DFT results

* Cs2AgNbTe4 (space group C2): r2SCAN+rVV10 formation energy -0.81 eV/atom
* tetragonal TlInSe2 (space group I4/mcm), temperature: 600, bands: hse06, carriers: electrons, doping: 19: AMSET without the carriers' screening of phonons (r2SCAN's bands fitted to HSE06's, with spin-orbit coupling) mobility of electrons at 600 K by AMSET 13 cm²/(V s), mobility of electrons at 600 K by AMSET along the second-best axis 11 cm²/(V s), share of polar phonons in the pure crystal's scattering of electrons at 600 K 98 %, rate at which polar phonons scatter electrons in the pure crystal at 600 K 303.6 per ps, mobility with 10¹⁹ electrons per cm³ at 600 K by AMSET 13 cm²/(V s), conductivity with 10¹⁹ electrons per cm³ at 600 K by AMSET 20 S/cm
* AlGeSi3Te (space group R-3m): HSE06 with spin-orbit coupling where it matters, over all directions electron effective mass 0.41 m_e
* Cu5Zn4Al (space group R-3m): r2SCAN spin polarisation of the current, negative for the minority spin 0.00 %, lowest plasma frequency of any direction 8.29 eV, highest plasma frequency of any direction 9.03 eV, resistivity times mean free path 8.6 10⁻¹⁶ Ω m², resistivity times mean free path, along the best axis 8.1 10⁻¹⁶ Ω m², resistivity times mean free path, along the worst axis 10.0 10⁻¹⁶ Ω m²
* KZnAs (space group P-6m2), (11-23) surface: r2SCAN+rVV10 surface energy 0.60 J/m2
* HfNi3 (space group Pm-3m): r2SCAN volume 12.6 Å³/atom
* Zr4O5N2 (space group Cc), temperature: 300: Boltzmann equation in r2SCAN mean lattice thermal conductivity in r2SCAN at 300 K 4.11 W/(m K), lattice thermal conductivity in its worst direction at 300 K by the Boltzmann equation in r2SCAN 3.75 W/(m K), ratio of the best direction's lattice thermal conductivity to the worst's at 300 K by the Boltzmann equation in r2SCAN 1.26, mean width of the phonons, as a share of their frequency, in r2SCAN at 300 K 2.8 %, share of the lattice thermal conductivity that is tunnelling between modes at 300 K by the Boltzmann equation in r2SCAN 24.15 %
* alpha-MoO3 (space group Pnma): r2SCAN+D4 shear modulus 45 GPa, Young's modulus 106 GPa
* La3CuAs2Te2 (space group Fdd2), (131) surface: r2SCAN surface energy 0.79 J/m2
* Cs2Li3VO4 (space group Ibam): r2SCAN+U bulk modulus 49 GPa
* Na2NiHfO4 (space group C2/c): r2SCAN+U formation energy -2.48 eV/atom
* CaYMg2Sn2Bi2 (space group P4mm): r2SCAN density 6.21 g/cm³, energy above competing phases 135 meV/atom, cohesive energy 3.13 eV/atom, states at Fermi level 0.23 per eV per atom
* Sr2NbO4 (space group I4/mmm), (001) surface: r2SCAN+rVV10 work function 2.32 eV
* Pt3Cu2In3 (space group Cmcm), (110) surface: r2SCAN surface energy 1.21 J/m2
* ThBeB3 (space group P4/mbm): r2SCAN calculated band gap 0.00 eV
* Ba3AlO4F(210) (space group Pnma): r2SCAN surface energy 0.70 J/m2
* Mg3InP3(10-11) (space group R3m): r2SCAN surface energy 0.67 J/m2
* Pt2TiO6 (space group P321), temperature: 300: r2SCAN+U lattice thermal conductivity in its best direction at 300 K by the Boltzmann equation in r2SCAN+U 33.35 W/(m K), mean lattice thermal conductivity with one isotope of each element at 300 K by the Boltzmann equation in r2SCAN+U 27.35 W/(m K), share of the heat-carrying phonons' scattering that is by four-phonon collisions at 300 K by the Boltzmann equation in r2SCAN+U 2.6 %, free path beyond which half of the heat is carried at 300 K by the Boltzmann equation in r2SCAN+U 172.9 nm, lattice thermal conductivity along a at 300 K by the Boltzmann equation in r2SCAN+U 23.86 W/(m K), lattice thermal conductivity along b at 300 K by the Boltzmann equation in r2SCAN+U 23.86 W/(m K)
* InAl4As5 (space group C2221): r2SCAN+rVV10 shear modulus 41 GPa, Young's modulus 103 GPa
* MoTe2 (space group C2/m): r2SCAN largest atomic moment 0.76 μB, magnetisation 0.00 T, size of the spin polarisation at Fermi level 0.00 %, lead of parallel spins over the best other order -36 meV per magnetic atom
* Y2ScH3O3 (space group Imm2), temperature: 300: Boltzmann equation in r2SCAN mean lattice thermal conductivity in r2SCAN at 300 K 12.6 W/(m K), lattice thermal conductivity in its worst direction at 300 K by the Boltzmann equation in r2SCAN 12.40 W/(m K), ratio of the best direction's lattice thermal conductivity to the worst's at 300 K by the Boltzmann equation in r2SCAN 1.03, mean width of the phonons, as a share of their frequency, at 300 K by the Boltzmann equation in r2SCAN 1.91 %, share of the lattice thermal conductivity that is tunnelling between modes at 300 K by the Boltzmann equation in r2SCAN 2.18 %
* K2MgSb (space group P4/nmm): r2SCAN density 2.19 g/cm³, energy above competing phases 18 meV/atom, cohesive energy 2.04 eV/atom, states at Fermi level 0.17 per eV per atom
* SrAg6Al4Ge2O12 (space group C2/m): r2SCAN, from the Fermi surface mean plasma frequency 3.66 eV
* SbS2 (space group P21/c): r2SCAN electronic permittivity 10.86
* KF (space group P63/mmc), temperature: 300: Boltzmann equation in r2SCAN mean lattice thermal conductivity at 300 K by the Boltzmann equation in r2SCAN 4.10 W/(m K), lattice thermal conductivity in its worst direction at 300 K by the Boltzmann equation in r2SCAN 4.05 W/(m K), ratio of the best direction's lattice thermal conductivity to the worst's at 300 K by the Boltzmann equation in r2SCAN 1.04, mean width of the phonons, as a share of their frequency, in r2SCAN at 300 K 4.5 %, share of the lattice thermal conductivity that is tunnelling between modes at 300 K by the Boltzmann equation in r2SCAN 4.84 % [lab value: KF (Fm-3m): thermal conductivity = 7.1 W/(m K) (293 K)]
* HfTiO4(120) (space group P2/c): r2SCAN surface energy 1.37 J/m2
* Ca3Mg6SnGeSi3(10-10) (space group P63): r2SCAN surface energy 0.95 J/m2
* Mg4Zr7N11 (space group C2/m): r2SCAN+rVV10 least plasma energy over polarisations 3.09 eV, ratio of the second-greatest to the greatest of the three principal plasma energies 0.74, share of sunlight that a flat surface absorbs 56 %, transmittance of daylight through a film 10 nm thick 79 %, plasmonic quality −ε1/ε2 at 1064 nm 2.01, reflectance at 1064 nm 68 %
* NaOCN(11-26) (space group R3m): r2SCAN+rVV10 surface energy 0.46 J/m2
* Pb4Sn2Sb2O13 (space group C2221): r2SCAN density 8.45 g/cm³, energy above competing phases -41 meV/atom, cohesive energy 4.46 eV/atom
* V2Be3Si (space group P63/mmc): r2SCAN bulk modulus 186 GPa
* CuZn2(AsO4)2 (space group P-1): r2SCAN+U shear modulus 39 GPa, Young's modulus 103 GPa